Calculated properties

We ran r²SCAN on CaGeSiO5 (C2/c) and found that its average frequency weighted by the Ca partial VDOS is 225 cm⁻¹, its average frequency weighted by the Ge partial VDOS is 281 cm⁻¹, its average frequency weighted by the Si partial VDOS is 591 cm⁻¹ and its average frequency weighted by the O partial VDOS is 509 cm⁻¹.

When Cu1 S1 Sc1 Se1 (C2/m) is calculated with r²SCAN, the average frequency weighted by the Cu partial VDOS is 118 cm⁻¹, the average frequency weighted by the Sc partial VDOS is 200 cm⁻¹, the average frequency weighted by the Se partial VDOS is 153 cm⁻¹ and the average frequency weighted by the S partial VDOS is 257 cm⁻¹.

When RbCr3O8 (C2/m) is calculated with r²SCAN+U, the average frequency weighted by the Rb partial VDOS is 72 cm⁻¹, the average frequency weighted by the Cr partial VDOS is 400 cm⁻¹ and the average frequency weighted by the O partial VDOS is 447 cm⁻¹.

We ran r²SCAN on C4 Ta1 Ti3 (Pm-3m) and found that its average frequency weighted by the Ti partial VDOS is 292 cm⁻¹, its average frequency weighted by the Ta partial VDOS is 162 cm⁻¹ and its average frequency weighted by the C partial VDOS is 598 cm⁻¹.

When AgCO2 (P21/c) is calculated with r²SCAN, the average frequency weighted by the Ag partial VDOS is 89 cm⁻¹, the average frequency weighted by the C partial VDOS is 949 cm⁻¹ and the average frequency weighted by the O partial VDOS is 494 cm⁻¹.

We ran r²SCAN on Ca1 F6 Sr2 (Immm) and found that its average frequency weighted by the Sr partial VDOS is 154 cm⁻¹, its average frequency weighted by the Ca partial VDOS is 212 cm⁻¹ and its average frequency weighted by the F partial VDOS is 257 cm⁻¹.

We ran r²SCAN on Ho1 P1 S1 (Pnma) and found that its average frequency weighted by the Ho partial VDOS is 112 cm⁻¹, its average frequency weighted by the P partial VDOS is 271 cm⁻¹ and its average frequency weighted by the S partial VDOS is 260 cm⁻¹.

When SrMoO4 (P21/c) is calculated with r²SCAN, the average frequency weighted by the Sr partial VDOS is 120 cm⁻¹, the average frequency weighted by the Mo partial VDOS is 293 cm⁻¹ and the average frequency weighted by the O partial VDOS is 423 cm⁻¹.

When F7 Sm1 Zr1 (P21/c) is calculated with r²SCAN, the average frequency weighted by the Sm partial VDOS is 151 cm⁻¹, the average frequency weighted by the Zr partial VDOS is 248 cm⁻¹ and the average frequency weighted by the F partial VDOS is 275 cm⁻¹.

When Cd5 S4 Se1 (R3m) is calculated with r²SCAN+rVV10, the average frequency weighted by the Cd partial VDOS is 99 cm⁻¹, the average frequency weighted by the Se partial VDOS is 154 cm⁻¹ and the average frequency weighted by the S partial VDOS is 248 cm⁻¹.

When Ca4 N4 Ta1 (P-1) is calculated with r²SCAN, the average frequency weighted by the Ca partial VDOS is 209 cm⁻¹, the average frequency weighted by the Ta partial VDOS is 179 cm⁻¹ and the average frequency weighted by the N partial VDOS is 439 cm⁻¹.

When Ga4SnS7 (Pc) is calculated with r²SCAN, the average frequency weighted by the Ga partial VDOS is 182 cm⁻¹, the average frequency weighted by the Sn partial VDOS is 84 cm⁻¹ and the average frequency weighted by the S partial VDOS is 256 cm⁻¹.

We ran r²SCAN on CoGe2 (I4/mcm) and found that its average frequency weighted by the Co partial VDOS is 181 cm⁻¹ and its average frequency weighted by the Ge partial VDOS is 159 cm⁻¹.

When Co1 Ga5 U1 (P4/mmm) is calculated with r²SCAN, the average frequency weighted by the U partial VDOS is 117 cm⁻¹, the average frequency weighted by the Co partial VDOS is 207 cm⁻¹ and the average frequency weighted by the Ga partial VDOS is 151 cm⁻¹.

We ran r²SCAN on Sr5Ir3O12 (P-62m) and found that its average frequency weighted by the Sr partial VDOS is 149 cm⁻¹, its average frequency weighted by the Ir partial VDOS is 181 cm⁻¹ and its average frequency weighted by the O partial VDOS is 424 cm⁻¹.

When Ca1 Mg2 O6 Te1 (R3) is calculated with r²SCAN, the average frequency weighted by the Ca partial VDOS is 243 cm⁻¹, the average frequency weighted by the Mg partial VDOS is 317 cm⁻¹, the average frequency weighted by the Te partial VDOS is 261 cm⁻¹ and the average frequency weighted by the O partial VDOS is 457 cm⁻¹.

When In1 Mn1 S4 Sc1 (Imma) is calculated with r²SCAN, the average phonon frequency is 199 cm⁻¹, the Debye temperature from the mean lattice vibrational frequency is 381 K, the largest gap in the phonon spectrum is 0 cm⁻¹, the zero-point vibrational energy is 36.9 meV/atom and the specific heat capacity at constant volume c_V (T = 298 K) is 0.466 J g⁻¹ K⁻¹.

We ran r²SCAN+rVV10 on RbSm2CuSe4 (Cmcm) and found that its average frequency weighted by the Rb partial VDOS is 86 cm⁻¹, its average frequency weighted by the Sm partial VDOS is 105 cm⁻¹, its average frequency weighted by the Cu partial VDOS is 113 cm⁻¹ and its average frequency weighted by the Se partial VDOS is 139 cm⁻¹.

We ran r²SCAN+U on B2 Mg3 Mn1 O8 (C2/m) and found that its average frequency weighted by the Mg partial VDOS is 334 cm⁻¹, its average frequency weighted by the Mn partial VDOS is 337 cm⁻¹, its average frequency weighted by the B partial VDOS is 901 cm⁻¹ and its average frequency weighted by the O partial VDOS is 514 cm⁻¹.

We ran r²SCAN on Ge2 La6 Mg1 S14 (P3) and found that its average frequency weighted by the La partial VDOS is 108 cm⁻¹, its average frequency weighted by the Mg partial VDOS is 229 cm⁻¹, its average frequency weighted by the Ge partial VDOS is 213 cm⁻¹ and its average frequency weighted by the S partial VDOS is 228 cm⁻¹.

We ran r²SCAN on B2 In2 Mg1 O6 (P-1) and found that its average frequency weighted by the Mg partial VDOS is 288 cm⁻¹, its average frequency weighted by the In partial VDOS is 146 cm⁻¹, its average frequency weighted by the B partial VDOS is 880 cm⁻¹ and its average frequency weighted by the O partial VDOS is 483 cm⁻¹.

When Y2SeS2 (Immm) is calculated with r²SCAN+rVV10, the average frequency weighted by the Y partial VDOS is 149 cm⁻¹, the average frequency weighted by the Se partial VDOS is 124 cm⁻¹ and the average frequency weighted by the S partial VDOS is 238 cm⁻¹.

When Au1 Cs1 K2 O2 (Pnma) is calculated with r²SCAN, the average frequency weighted by the Cs partial VDOS is 64 cm⁻¹, the average frequency weighted by the K partial VDOS is 128 cm⁻¹, the average frequency weighted by the Au partial VDOS is 87 cm⁻¹ and the average frequency weighted by the O partial VDOS is 316 cm⁻¹.

We ran r²SCAN on Al23 V4 (P63/mmc) and found that its average frequency weighted by the V partial VDOS is 262 cm⁻¹ and its average frequency weighted by the Al partial VDOS is 249 cm⁻¹.

When As1 Rb1 (P212121) is calculated with r²SCAN+rVV10, the average frequency weighted by the Rb partial VDOS is 72 cm⁻¹ and the average frequency weighted by the As partial VDOS is 132 cm⁻¹.

We ran r²SCAN on Sc2Rh4ZnGa (P4/mmm) and found that its average frequency weighted by the Sc partial VDOS is 232 cm⁻¹, its average frequency weighted by the Rh partial VDOS is 148 cm⁻¹, its average frequency weighted by the Zn partial VDOS is 163 cm⁻¹ and its average frequency weighted by the Ga partial VDOS is 163 cm⁻¹.

We ran r²SCAN on zinc(II) oxide and found that its average frequency weighted by the Zn partial VDOS is 185 cm⁻¹ and its average frequency weighted by the O partial VDOS is 451 cm⁻¹.

We ran r²SCAN+rVV10 on Ba1 Ga2 Te4 (Cccm) and found that its average frequency weighted by the Ba partial VDOS is 76 cm⁻¹, its average frequency weighted by the Ga partial VDOS is 160 cm⁻¹ and its average frequency weighted by the Te partial VDOS is 98 cm⁻¹.

We ran r²SCAN+U on MgZnMn2O6 (R3) and found that its average frequency weighted by the Mg partial VDOS is 323 cm⁻¹, its average frequency weighted by the Zn partial VDOS is 175 cm⁻¹, its average frequency weighted by the Mn partial VDOS is 349 cm⁻¹ and its average frequency weighted by the O partial VDOS is 479 cm⁻¹.

We ran r²SCAN on rhombohedral NdOF (R-3m) and found that its average frequency weighted by the Nd partial VDOS is 148 cm⁻¹, its average frequency weighted by the O partial VDOS is 406 cm⁻¹ and its average frequency weighted by the F partial VDOS is 268 cm⁻¹.

We ran r²SCAN+rVV10 on Pt1 S8 Sn3 (R-3m) and found that its average frequency weighted by the Pt partial VDOS is 152 cm⁻¹, its average frequency weighted by the Sn partial VDOS is 143 cm⁻¹ and its average frequency weighted by the S partial VDOS is 264 cm⁻¹.

When Ca2MnGaO5 (Pnma) is calculated with r²SCAN+U, the average frequency weighted by the Ca partial VDOS is 214 cm⁻¹, the average frequency weighted by the Mn partial VDOS is 283 cm⁻¹, the average frequency weighted by the Ga partial VDOS is 248 cm⁻¹ and the average frequency weighted by the O partial VDOS is 396 cm⁻¹.